Calculated properties

With TM, we obtain for MgPdAu6 [I4/mmm] an average DOS within approximately ±0.2 eV of the Fermi level of 0.320 states/eV per atom.

With HSE, we obtain for Ag3VS3Se [R3m] (remark: without LO-TO splitting) a highest Γ-point phonon frequency of 415 cm-1.

With GGA-PBEsol, we obtain for Mg2AsN3 [Cmc2_1] a lowest zone-center optical phonon frequency (negative if imaginary) of 181.3 cm-1, an orientationally averaged electronic relative permittivity εr,∞ of 4.812, an orientation-averaged phonon thermal conductivity at room temperature of 37.88 W m⁻¹ K⁻¹, a mean κ_lat of the monoisotopic crystal at room temperature of 38.97 W m⁻¹ K⁻¹ and an orientationally averaged refractive index in the long-wavelength limit of 2.194.

Calculations on Ga4Al2NSb5 [P3m1] with vdW-DF-cx yield a V/N of 26.8 Å^3/atom.

Calculations on PtAg3 [Pm-3m] (+1% uniaxial strain along [001]) with vdW-DF2 yield a lowest zone-center optical phonon frequency (negative if imaginary) of 84.22 cm-1.

With LAK, we obtain for Hf4CB3 [P4/mmm] a V/N of 13.9 Å^3/atom.

Calculations on Ti8LiPtCu2 [C2/m] with r²SCAN yield a V/N of 15.6 Å^3/atom.

With r²SCAN, we obtain for Mg2Cd2Sn2Se5S [Cm] a V/N of 23.3 Å^3/atom.

Calculations on MgAg2SnSe3Te [Cm] with GGA-PBEsol (remark: without LO-TO splitting) yield a highest Γ-point phonon frequency of 270 cm-1.

With DFT-LDA, we obtain for MgIn2GeN4 [I-42m] a computed VBM–CBM gap of 0.87 eV.

Calculations on NbRuN2 [Pmc2_1] with AM05 yield a V/N of 11.4 Å^3/atom.

With GGA-PBEsol, we obtain for YPd4CuGa2 [P4/mmm] a bulk elastic modulus of 146 GPa.

Calculations on In5As4Sb [R3m] with SevenNet-0 (machine-learned potential) yield a formation enthalpy of -0.20 eV/atom.

With GGA-PBEsol, we obtain for W6GeSi2 [P-62m] (remark: without LO-TO splitting) a highest Γ-point phonon frequency of 381 cm-1.

With HSE, we obtain for CoNi2Cd3 [P4/mmm] an average DOS within approximately ±0.2 eV of the Fermi level of 0.389 states/eV per atom.

Calculations on FrCs4HBr4 [I4/m] (+3% uniaxial strain along [100]) with DD-r²SCANH+SOC yield a computed smallest direct gap of 5.844 eV.